Relaxed structures from a DFT study of MeOH adsorbed on AlN(10-10), with one OH on each top Al and one H on each top N

They can include metastable forms and reference structures, such as a clean host or a free molecule. Learned potentials proposed many of the starting structures, and made any amorphous part.

A slab (Al48CH28N48O13), relaxed in r2SCAN+rVV10 with the first 66 atoms held:
138
Lattice="10.556 0 0 -4.6852 8.7729 0 0 0 30" pbc="T T F"
H 3.759 1.331 5
H 6.495 2.793 5.001
H -1.322 4.256 5
H 1.415 5.717 5.001
H 4.154 7.18 5
H -3.665 8.642 5.001
O 1.744 0.235 5.521
O 4.482 1.697 5.521
O 7.219 3.159 5.521
O -0.599 4.622 5.521
O 2.139 6.083 5.521
O 4.877 7.546 5.521
H 8.129 1.276 6.295
H 0.311 2.738 6.295
H 3.049 4.2 6.295
H 5.787 5.662 6.295
H -2.032 7.125 6.295
H 0.706 8.587 6.295
Al 1.382 0.71 7.15
N 8.305 0.917 7.241
Al 4.12 2.172 7.15
N 0.487 2.38 7.241
Al 6.857 3.634 7.15
N 3.225 3.842 7.241
Al -0.961 5.096 7.15
N 5.963 5.304 7.241
Al 1.777 6.558 7.15
N -1.856 6.766 7.241
Al 4.515 8.021 7.15
N 0.882 8.228 7.241
Al 6.636 0.75 8.088
N 3.014 0.944 8.072
Al -1.182 2.212 8.088
N 5.751 2.406 8.072
Al 1.556 3.675 8.088
N 8.489 3.868 8.072
Al 4.293 5.137 8.088
N 0.671 5.33 8.072
Al -3.525 6.599 8.088
N 3.409 6.792 8.072
Al -0.787 8.061 8.088
N -4.409 8.254 8.072
N 6.924 0.212 9.869
Al 2.738 1.462 9.861
N -0.894 1.675 9.868
Al 5.475 2.924 9.861
N 1.844 3.137 9.868
Al -2.343 4.386 9.861
N 4.582 4.599 9.869
Al 0.395 5.848 9.861
N -3.237 6.061 9.869
Al 3.133 7.31 9.861
N -0.499 7.523 9.869
Al -4.685 8.772 9.861
Al 5.278 0.001 10.768
N 1.645 0.212 10.762
Al 8.015 1.463 10.768
N 4.383 1.675 10.762
Al 0.197 2.925 10.768
N 7.121 3.137 10.762
Al 2.935 4.387 10.768
N -0.697 4.599 10.762
Al 5.673 5.849 10.768
N 2.041 6.061 10.762
Al -2.145 7.311 10.768
N 4.778 7.523 10.762
Al 1.763 6.581 12.55
Al 1.367 0.729 12.552
N 8.295 0.945 12.557
Al 4.107 2.195 12.552
N 0.473 2.404 12.556
Al 6.843 3.656 12.554
N 3.212 3.867 12.552
Al -0.975 5.118 12.553
N 5.953 5.332 12.562
N -1.872 6.79 12.563
Al 4.503 8.042 12.552
N 0.871 8.256 12.555
N 3.015 0.942 13.448
N 0.672 5.33 13.448
N 3.408 6.793 13.447
Al 6.647 0.733 13.456
Al -1.172 2.195 13.459
N 5.753 2.406 13.454
Al 1.566 3.655 13.451
N -2.068 3.871 13.456
Al 4.301 5.118 13.452
Al 7.043 6.574 13.479
Al -0.775 8.043 13.452
N -4.406 8.249 13.456
Al 10.544 0.017 15.233
N 6.926 0.213 15.242
Al 2.727 1.483 15.225
N -0.893 1.672 15.245
Al 5.462 2.952 15.236
N 1.844 3.134 15.232
Al -2.351 4.401 15.241
N 4.572 4.601 15.23
Al 0.386 5.87 15.227
Al 3.122 7.33 15.226
N -0.494 7.528 15.236
N -3.236 6.059 15.293
N 1.659 0.19 16.078
N 4.396 1.651 16.076
N 7.133 3.109 16.077
N -0.673 4.569 16.066
N 2.055 6.036 16.073
N 4.786 7.502 16.073
Al 8.027 1.439 16.162
Al 0.214 2.897 16.157
Al 2.941 4.359 16.157
Al 5.656 5.821 16.191
Al -2.12 7.305 16.174
Al 0.606 8.758 16.154
H 1.465 0.539 17.024
H 4.192 1.996 17.022
H 7.017 3.416 17.048
H -0.861 4.845 17.034
H 1.864 6.372 17.023
H 4.594 7.83 17.026
O 8.209 0.895 17.801
O 0.432 2.361 17.793
O 3.109 3.789 17.789
O 5.628 5.32 17.835
O -1.748 6.899 17.833
O 0.795 8.199 17.793
H -0.938 7.316 18.169
H 8.923 1.29 18.312
H 1.186 2.742 18.262
H 3.839 4.212 18.262
H 1.505 8.592 18.312
H 6.402 5.092 18.372
H -2.137 5.469 18.571
O 8.096 4.546 18.734
H -0.826 3.895 19.852
C -1.907 4.036 19.942
H 8.19 3.066 20.13
H -2.121 4.696 20.788
